First-principles data

1. HfSiO4 (Pmn21), (100) surface, 7.5 Å film: r²SCAN theoretical bandgap 4.04 eV; vs measured: bulk HfSiO4 (amorphous): band gap 6.0 eV
2. rhombohedral Sb, substitutional Te, sublattice concentration 1/32: rSCAN DOS near E_F (about ±0.4 eV) 0.222 states/eV per atom
3. CaMg2Sb2 (P-3m1), (10-11) surface, 14.2 Å film: GGA-PBEsol surface energy σ 0.81 J m⁻²
4. AlInGa₄N₆ (Cm): SevenNet-l3i5+D3(BJ) (machine-learned potential) volume per atom 11.9 Å3/atom
5. Mg₂PCl (P6̄m2): PBE+D3(BJ) harmonic mean of the directional hole effective masses 0.650 m_0
6. L10 FePt (P4/mmm), (101) surface, 13.1 Å film: GGA-PBE DOS near E_F (about ±0.2 eV) 0.770 states/eV per atom, spin polarisation of the electronic states near the Fermi level -53.28 %, largest local magnetic moment (spin contribution) 3.064 μB
7. BaHfCCl (R3m), neutral Cl vacancy defect, 28-atom cell, chemical potentials of the pure elements: GGA-PBEsol (remark: doubtful: it includes the strain energy of another functional's geometry) defect formation enthalpy ΔH_f 4.13 eV
8. (001) LiZn surface (Fd3̄m), 7.4-Å-thick slab: LDA DOS near E_F (about ±0.2 eV) 0.494 states/eV per atom
9. (101̄0) RbFeCl₃ surface (P6₃/mmc), 12.2-Å-thick slab: r²SCAN CBM depth below vacuum 3.76 eV
10. NbC (F-43m), (110) surface, 6.8 Å film: GGA-PBE average nearest-neighbor distance 2.034 Å, film thickness measured between the outermost atomic centers 5.139 Å, minimum interatomic distance 2.019 Å
11. (010) ordered Cd₀.₇₅Hg₀.₂₅Te surface (Cm), 9.2-Å-thick slab: PET-OMat-S (machine-learned potential) surface energy σ 0.13 J m⁻²
12. MoSSe, P-on-S substitution in a sheet, 25% P-doped: GGA-PBE vertical height h between the lowest and highest atoms 3.363 Å, mean distance between the dopant and its 3 nearest neighbours 2.424 Å, per-atom area change ΔA/A_0 1.121 %
13. InSc₂GaO₆ (R3): MACE-MPA-0 (machine-learned potential) Debye temperature from elastic constants 545.9 K
14. InTe, (110)-cut slab, thickness ≈ 11 Å: GGA-PBE WF 4.39 eV
15. (110) ordered Mg₀.₈Zn₀.₂O surface (I4/m), 4.7-Å-thick slab: GGA-PBE CBM depth below vacuum 2.81 eV
16. 2H-WS₂ (P6₃/mmc), Br-on-S substitution, +2.4% equibiaxial strain parallel to (0001), Br doping level 25%: LDA theoretical ε(lowest unoccupied) − ε(highest occupied) 0.000 eV